Computed values

| Formula | Symmetry | System | Method | Remark | Formation energy [eV/atom] | measured |
|---|---|---|---|---|---|---|
| rhombohedral Cd2Mg2S3Te | No. 160 | - | HSE06 | - | -1.01 | - |
| monoclinic Sn3Ni6Sc4Ge | No. 6 | - | MACE-MPA-0 (machine-learned potential) | - | -0.61 | - |
| orthorhombic Ba4Pd8As4BiSb3 | No. 38 | - | MS-PBEl | doubtful: it includes the strain energy of another functional's geometry | -0.82 | - |
| TaZn2Al5 | C2/m | - | PET-OMat-S (machine-learned potential) | - | -0.08 | - |
| orthorhombic ordered Mg0.75Zn0.25O | No. 44 | - | SevenNet-l3i5 (machine-learned potential) | - | -2.34 | - |
| ZrSe2I2 | C2/m | - | LDA | doubtful: it includes the strain energy of another functional's geometry | -1.14 | - |
| Er4Co4B3C | Fmmm | - | MACE-MPA-0 (machine-learned potential) | - | -0.17 | - |
| triclinic Au2C3S3 | No. 2 | - | PET-OMAD-S (machine-learned potential) | - | 0.13 | - |
| β-TaBiO4 | - | - | WC | doubtful: it includes the strain energy of another functional's geometry | -2.33 | - |
| monoclinic GaIn4AlP4As2 | No. 8 | - | MACE-MPA-0 (machine-learned potential) | - | -0.30 | - |
| Pt3S2Te3Se | - | atomically thin sheet | PBEsol | - | -0.32 | - |
| monoclinic Ba2SiO4 | No. 11 | - | HSE06 | - | -3.04 | Ba2SiO4 (Pnma): formation enthalpy -2287.8 kJ/mol (298 K) |
| Hg5Se2Te3 | Imm2 | - | r2SCAN | - | -0.21 | - |
| YRh2As2 | P4/nmm | - | AM05 | doubtful: it includes the strain energy of another functional's geometry | -0.86 | - |
| tetragonal Al4Cu3Ti7 | No. 99 | - | r2SCAN | - | -0.29 | - |
| tetragonal GaHg2LiTe4 | No. 121 | - | r2SCAN | - | -0.47 | - |